Within r2SCAN, brittle cleavage parallel to the (111) crystallographic plane of aluminum nitride (space group F$\bar{4}$3m) (cut between atomic planes 1.89 Å apart, with Al outermost on one side and N on the other) (remark: may depend on the slab's thickness; on a k-mesh that may miss the band edges) is found to have a computed energy gap E$_{g}$ after rigid separation to a large distance of 0.00 eV.
Within r2SCAN, a Zn atom (bonded to 4 O; 3.24 Å from the defect) at an O vacancy holding one H (charge -1; as H on metal; the missing O was bonded to 1 In, 1 Ga and 2 Zn; nearest metals Zn at 1.3 Å, Ga at 1.9 Å, Zn at 1.9 Å, In at 2.6 Å and Ga at 3.2 Å) in a-InGaZnO$_{4}$ cooled at a rate of 3 × 10¹² K/s (remark: such values missed their lab check; a learned potential made the glass; it may ionize in a larger cell; metals trap two of the electrons, and in HSE06 such forms are almost never as stable as charge +1) is found to have a ⁶⁷Zn NQCC (C_Q) of -26.6 MHz and a quadrupolar asymmetry parameter η$_{Q}$ of 0.85.
An O atom (bonded to 4 Ga; 2.56 Å from the defect) at interstitial H (charge +1; as a hydroxyl; nearest metals Ga at 2.3 Å, Ga at 2.5 Å, Ga at 2.6 Å, In at 2.8 Å and In at 2.9 Å) in amorphous In-Ga oxide (In:Ga = 1:2) was studied in r2SCAN (remark: not checked against measurements; a learned potential made the glass; without the cell's charged background, about 0.2 eV higher per unit of positive charge; with the core hole its sign may differ), where its initial-state contribution to the O 1s binding energy shift from the average over O atoms in the defect-free film equals 0.99 eV and its initial-state oxygen 1s core-electron binding energy minus that of the same atom without the defect equals 0.07 eV.
Within r2SCAN on r2SCAN+rVV10 geometries, the adsorbed product of the step N2H4 → NH2* + NH2* (N2H4 dissociates at its N-N bond) on adsorbate-free Pd (111) facet (coverage 0.95 per nm²) (remark: the product may have lower forms) is found to have a post-adsorption work function φ of 4.38 eV.